lutetium tantalum oxide LuTa$_{3}$O$_{9}$ in P2$_{1}$/m; DFT (PBEsol) (remark: doubtful); hole effective mass (harmonic mean over directions): 1.120 m0
BaCuRuAs2 in I-4m2, +3% uniaxial strain along [001], other dimensions held; DFT (PBE); mean NN distance: 2.668 Å; d$_{min}$(Ba–first shell): 3.496 Å; longest Ba bond length in the first coordination shell: 4.602 Å